Q: What does ωB97X-D3(BJ) give for gaseous Ga(MeCp)Me (name: methyl(methylcyclopentadienyl)gallium)?
A: The Hirshfeld charge on Ga is 0.28 e, the Hirshfeld charge of the methylcyclopentadienyl group is -0.15 e, the sum of Hirshfeld atomic charges over the CH3 ligand is -0.13 e, the Hirshfeld N<sub>α</sub> − N<sub>β</sub> for the Ga atom is 0.60, the MeCp spin population (Hirshfeld) is 0.15 and the CH3 spin population (Hirshfeld) is 0.25.

Task: estimate the rev-vdW-DF2 result for the band of the antisymmetric C-H stretch of CH3 bonded to C (2 modes per cell) at the reacting site before the step Et* + H* → C2H6 (earlier: C2H6 dissociates at a bond to H) on bare Ru(0001) (1.0 nm² cell) (remark: not checked against measurements).
Answer: IR intensity per cell with the field normal to the surface 3.7 km/mol

Q: What does r2SCAN ΔSCF on r2SCAN+rVV10 geometries give for a C atom (in C8H26N4Zr; bonded to 3 H and N; one of 8 alike) of reacted Zr(NMe2)4 (turned into C8H26N4Zr (with H2 from the slab, on O)) on 4H-SiC(0001) with each outermost Si capped by one OH (adsorbate coverage of 1.02 per nm²) (remark: its lab check passed, but had no case like this; an idealized termination; other products may be lower)?
A: The carbon 1s ionisation energy referred to the adsorbate-free surface's vacuum level after calibration against a single measured line is 290.35 eV, the C 1s core-level shift with respect to the substrate line is 2.69 eV, the C 1s XPS shift due to initial-state effects, measured from the substrate's own peak is 0.88 eV and the screening component of the substrate-referenced carbon 1s binding-energy shift is 1.81 eV.

Task: estimate the r2SCAN result for an O atom (bonded to 1 In and 3 Zn; 3.22 Å from the defect) at an O vacancy (charge 0; the missing O was bonded to 3 In and 1 Zn; nearest metals In at 2.0 Å, In at 2.0 Å, In at 2.7 Å, Zn at 2.7 Å and Zn at 2.9 Å) in amorphous oxide of In and Zn in the atomic ratio 1:3 (remark: such values missed their lab check; a learned potential made the glass; it may ionize in a larger cell).
Answer: ¹⁷O quadrupolar coupling constant C_Q 4.36 MHz and asymmetry parameter of the nuclear quadrupole interaction 0.72

Q: What does ωB97X-D3(BJ) give for gaseous TaF5(PH3)⁻ (doublet, anion of: pentafluoro(phosphine)tantalum)?
A: The Hirshfeld charge on Ta is 0.51 e, the minimum Hirshfeld charge on a single F atom is -0.36 e, the highest Hirshfeld charge on any F atom is -0.29 e, the phosphine ligand charge (Hirshfeld) is 0.10 e, the Hirshfeld N<sub>α</sub> − N<sub>β</sub> for the Ta atom is 0.65 and the minimum Hirshfeld atomic spin population ρ<sub>s</sub>(F) is 0.01.

Q: What does optB88-vdW//rev-vdW-DF2 give for the reaction cyclo[CH(SiI)CHCHCHCH]* → (Cp)* + SiI* on Si-terminated C54-TiSi2(111) (remark: the same calculation in rev-vdW-DF2 missed its lab check)?
A: The E<sub>TS</sub> − E<sub>IS</sub>, with the adsorbed reactant as initial state is 0.64 eV.

Task: estimate the DD-PBE0 result for oxygen interstitial defect in a-In-Ga-O, In/Ga = 1/1 (at a site where it rests at charge 0 as a peroxide ion, with O bonded to Ga at 1.96 Å, Ga at 2.01 Å, and O bonded to Ga at 1.89 Å) (remark: a learned potential made the glass; not checked against measurements, and a related check on crystals missed; a single hole may be bound too weakly; one site in one model).
Answer: (0/-) level's depth below the conduction band minimum 1.04 eV, (-/2-) level's depth below the conduction band minimum 1.60 eV, (0/-) level relative to the valence band maximum 2.49 eV and (-/2-) level relative to the valence band maximum 1.92 eV

Q: What does r2SCAN+rVV10 give for Cu_5 supported on Ge(100)(2×1)-H, two H per dimer (one on each dimer atom) (most stable structure located, not reacted with the substrate) (remark: this method missed its lab check; an atom lies within the surface; includes the cost of raising sunken adatoms to the surface; rests on an intact structure that is metastable against reacting with the surface)?
A: The cluster binding energy per atom vs. separated adatoms on the surface (positive = bound) is 0.81 eV.

Task: estimate the DD-PBE0 on HSE06 geometries result for the F<sub>O</sub>–Li<sub>Zn</sub> pair in IGZO (InGaZnO<sub>4</sub>) [P2/m, No. 10] (row-ordered Ga/Zn, charge state +1, S = 1/2, O site coordinated by 3 In and 1 Zn at an average of 2.12 Å, approximately Cs symmetry).
Answer: total fluorine spin population 0.00 electrons, total gallium spin population -0.02 electrons, total indium spin population 0.00 electrons, total lithium spin population 0.00 electrons, total oxygen spin population 1.01 electrons and total zinc spin population 0.01 electrons

Task: estimate the r2SCAN-D4/SMD//B3LYP-D4 result for H<sub>3</sub>PO<sub>4</sub>-induced splitting of Ge(OH)<sub>2</sub>F-OGe(OH)<sub>3</sub> (GeO<sub>2</sub> model cluster) at its Ge–O bond under aqueous conditions (3 additional explicit H₂O, etchant at 1 mol L⁻¹, associative reaction path) (remark: this method missed its lab check; the change with temperature is unreliable).
Answer: log10 of the Eyring rate constant per bond (s⁻¹) at 80 °C and 1 M etchant 6.2 and log10 of the Eyring rate constant per bond (s⁻¹) at 160 °C and 1 M etchant 6.3

Q: What does rev-vdW-DF2//r2SCAN+rVV10 give for the reaction HCOOH → O2CH* + H* (by O-H scission) on bare Cu(111) slab (supercell area of 0.88 nm²) (remark: r2SCAN+rVV10 missed its lab check on barriers)?
A: The energy barrier with respect to the adsorbed state is 0.63 eV and the energy of the transition state with respect to the separated reactants is 0.23 eV.

Task: estimate the r2SCAN+rVV10 result for a Si atom (in C6H14NSi; bonded to N and 2 C, and to O of the surface) of the adsorbed product of the step O-H* + SiMe3(NC4H8) → O-SiMe2(NC4H8)* + CH4 on amorphous SiO<sub>2</sub> bearing 4.1 OH groups per square nanometer (adsorbate coverage of 0.69 per nm²) (remark: one small patch, and a learned potential made the glass; the surface is metastable, as it has a lower form; the product may have lower forms).
Answer: length of the Si–N bond 1.76 Å, smallest bonded Si–C distance 1.85 Å, maximum Si–C bond length 1.86 Å, silicon–oxygen bond distance to the surface 1.64 Å and height h above the top non-H atom of the adsorbate-free slab 0.9 Å

Task: estimate the r2SCAN+rVV10 result for an O atom (bonded to C and Si, and to Hf of the surface; one of 2 alike) of intact adsorbed Si(nPr)(OMe)3 on hydroxylated (-111) surface of monoclinic HfO<sub>2</sub> with 2.3 terminal and 2.3 bridging OH groups per nm² (adsorbate coverage of 0.76 per nm²).
Answer: length of the O–C bond 1.43 Å, length of the O–Si bond 1.81 Å, oxygen–hafnium bond distance to the surface 2.21 Å and height h above the top non-H atom of the adsorbate-free slab 0.4 Å

Q: What does LAK on r2SCAN geometries give for a Zn atom (bonded to 4 O; 3.09 Å from the defect) at an O vacancy holding one H (charge +1; as H on metal; the missing O was bonded to 3 In; nearest metals In at 2.0 Å, In at 2.3 Å, In at 2.5 Å, Zn at 3.6 Å and In at 3.7 Å) in a-In–Ga–Zn–O with cation ratio In:Ga:Zn = 3:1:2 (remark: such values missed their lab check; a learned potential made the glass; the sign means little, as η is near 1)?
A: The ⁶⁷Zn quadrupolar coupling constant C_Q is 22.8 MHz.

Q: What does PBEsol give for AgLuSi [P-62m, No. 189] (crystal structure from r2SCAN)?
A: The ρ₀λ product along a (constant mean free path approximation) is 85.5 ×10⁻¹⁶ Ω m², the ρ₀λ product along c (constant mean free path approximation) is 42.6 ×10⁻¹⁶ Ω m² and the ratio λ/⟨σ⟩ of mean free path to direction-averaged conductivity (constant λ) is 64.0 ×10⁻¹⁶ Ω m².

Q: What does CCSD(T)//ωB97X-D3(BJ) give for the dissociation of RuHF2 into RuF2 and H in the gas phase (remark: not checked against measurements)?
A: The bond strength (BDE, 0 K) is 2.31 eV.

Q: What does r2SCAN give for a Zn atom (neighbours O at 1.93, 1.93 and 2.02 Å; nearest metal Zn at 2.74 Å; 1.94 Å from the defect) at an O vacancy (charge +1; the missing O was bonded to 4 Zn; nearest metals Zn at 1.9 Å, Zn at 1.9 Å, Zn at 2.0 Å, Zn at 2.1 Å and Zn at 3.5 Å) in amorphous oxide of In and Zn in the atomic ratio 1:5 (remark: a learned potential made the glass; it may ionize in a larger cell; this form is never the stable one in HSE06)?
A: The l = 0 component of the spin population in the atom's PAW augmentation sphere is 0.032 electrons, the α minus β p-electron population in the atom's PAW sphere is 0.038 electrons and the d component of the site-projected spin magnetisation (PAW sphere) is 0.007 electrons.

Task: estimate the rev-vdW-DF2 result for adsorbed Sc(C<sub>2</sub>H<sub>5</sub>)Br<sub>2</sub> on Al/Sc-terminated Al<sub>3</sub>Sc(111).
Answer: d<sub>max</sub>(Sc-C) within the adsorbate 2.70 Å and adsorbate C–C bond length 1.53 Å

Task: estimate the HSE06 on r2SCAN geometries result for a 3C-SiC crystal (F-43m) with 3.0×10²¹ gallium atoms per cubic centimeter incorporated on 6.25% of its silicon sites (without spin-orbit coupling, periodic arrangement of neutral dopant atoms, undoped bulk r2SCAN cell dimensions) (remark: not checked against measurements).
Answer: impurity potential seen by holes 0.17 eV from E<sub>V</sub> at a crystal momentum transfer of 1.02 Å⁻¹ (rms matrix element × V<sub>cell</sub>) 66 eV Å³

Q: What does PBEsol give for wurtzite GaN co-doped with Mg (4.17% of cation sites) and Ti (4.17% of cation sites) (zero external stress, single Ga<sub>44</sub>Mg<sub>2</sub>Ti<sub>2</sub>N<sub>48</sub> SQS cell, concerted ferroelectric switching via layered hexagonal geometry) (remark: the same calculation in r2SCAN+rVV10 missed its lab check; real films switch at far lower fields)?
A: The theoretical intrinsic coercivity from the steepest slope of the polarization-reversal path, forward is 36.3 MV/cm and the intrinsic coercive field for backward switching, from the steepest slope of the energy path is 35.4 MV/cm.

Task: estimate the RPBE on rescaled r2SCAN geometries result for a free-standing (110) nanofilm (thickness 1.13 nm) of cobalt disilicide (CoSi<sub>2</sub>) [Fm-3m, No. 225] (6 atomic layers thick, top surface covered by an ordered fluorine overlayer at 5 atoms nm⁻²).
Answer: density of states at the Fermi energy per conductor atom 0.447 states/(eV atom)

Task: estimate the rev-vdW-DF2 result for Al(CH3)Cl2* dissociation into AlCl2* and CH3* on Mo(111).
Answer: Al-C separation at the saddle point for the dissociating bond 2.63 Å, abs(ν<sub>imag</sub>) at the TS, rigid slab 62 1/cm, total net Bader charge of the adsorbed species in the TS geometry -0.65 e and zero-point energy correction to the forward activation energy -0.04 eV

Task: estimate the r2SCAN ΔSCF on r2SCAN+rVV10 geometries result for an I atom (bonded to Si, and to Ru of the surface; one of 2 alike) of intact adsorbed SiH2I2 on bare RuAl(110) (coverage 1.00 per nm²) (remark: its lab check passed, but had no case like this; at best metastable, as a reacted form is lower).
Answer: Fermi-referenced I 3d5/2 XPS binding energy calibrated to a single measured peak 620.72 eV

Task: estimate the LAK on r2SCAN geometries result for an O atom (neighbours Ga at 1.80 Å (which has 4 O), In at 2.12 Å (4 O), Zn at 2.17 Å (4 O), Zn at 2.32 Å (4 O); 2.92 Å from the defect) at an O vacancy (charge +1; the missing O was bonded to 1 In and 2 Zn; nearest metals Zn at 2.0 Å, Zn at 2.3 Å, In at 2.3 Å, Ga at 3.3 Å and Ga at 3.5 Å) in amorphous In-Ga-Zn oxide (In:Ga:Zn = 1:1:2) (remark: not checked against measurements; a learned potential made the glass; it may ionize in a larger cell; this form is never the stable one in HSE06).
Answer: contact hyperfine parameter for O-17 -55.9 MHz, smallest-magnitude principal value of the ¹⁷O hyperfine tensor -47.0 MHz, intermediate-magnitude principal component of the oxygen-17 hyperfine interaction -47.4 MHz and principal ¹⁷O HFCC (largest in magnitude) -73.4 MHz

Q: What does r2SCAN on HSE06 geometries give for the O<sub>N</sub>–H<sub>i</sub> pair in aluminum nitride (AlN) (charge +1, spin 1/2, about Cs symmetry, nucleus: Al with 4 N at 1.88 to 1.90 Å, 3.96 Å from the atom with the most spin, mean of 2 alike) (remark: this charge is never the stable one)?
A: The spin density integrated over the atom's Voronoi cell is 0.014 electrons.

Q: What does HSE06 give for vacancy-compensated Pr-doped ZrO<sub>2</sub> (monoclinic, P21/c) with 6.25% Pr on cation sites and 1.56% vacancies on O sites (no applied stress, one SQS realization with cell contents Zr<sub>30</sub>Pr<sub>2</sub>O<sub>63</sub>)?
A: The ⟨ε^S⟩, static relative permittivity is 19.9, the lowest principal static κ at fixed strain is 16.9, the intermediate principal value of the clamped static dielectric tensor is 20.7 and the ε<sub>max</sub>^S (static, largest principal value) is 22.1.

Task: estimate the LAK on r2SCAN geometries result for an O atom (bonded to 1 In and 3 Zn; 3.41 Å from the defect) at an O vacancy holding one H (charge +1; as H on metal; the missing O was bonded to 2 Ga and 2 Zn; nearest metals Ga at 1.9 Å, Zn at 2.1 Å, Zn at 2.5 Å, Ga at 3.0 Å and Zn at 3.1 Å) in a-In–Ga–Zn–O with cation ratio In:Ga:Zn = 1:3:6 (remark: such values missed their lab check; a learned potential made the glass; the sign means little, as η is near 1).
Answer: ¹⁷O quadrupolar coupling constant C_Q 2.47 MHz

Q: What does r2SCAN + SOC + Boltzmann transport with a constant relaxation time give for Heusler InAg<sub>2</sub>Li [Fm-3m, No. 225] (crystal structure from r2SCAN) (remark: the same calculation in r2SCAN missed its lab check on Hall coefficients for a constant mean free path)?
A: The ordinary R<sub>H</sub> (295 K, B → 0) is 0.634 ×10⁻¹⁰ m³/C.

Q: What does PBE0-D3(BJ)//ωB97X-D3(BJ) give for the gas-phase protolysis MoH2Cp2 + CH3OH → MoH(CH3O)Cp2 + H2 (remark: the same calculation in ωB97M-V missed its lab check on activation energies)?
A: The 298 K activation enthalpy for the singlet channel measured from the separated-reactant asymptote is 215.1 kJ/mol.

Task: estimate the ωB97M-V//ωB97X-D3(BJ) result for gaseous CH3CH2CH2CHOC(O)CH3 (remark: not checked against measurements).
Answer: AEA 0.56 eV

Q: What does ωB97M-V without VV10//ωB97X-D3(BJ) give for gaseous FeCl2(CO) (name: carbonyldichloroiron) (remark: not checked against measurements)?
A: The electronic contribution to the mean static polarizability is 10.4 Å3.

Q: What does r2SCAN+rVV10 give for layered hexagonal (held flat) ZnO with Mg on 33.3% of the cation sites (clamped to the wurtzite phase's (0001) plane at 0% biaxial strain, one quasi-random Zn32Mg16O48 cell)?
A: The Bader charge of Zn (average) is 1.29 e, the Bader charge of Mg (average) is 1.74 e and the Bader charge of O (average) is -1.44 e.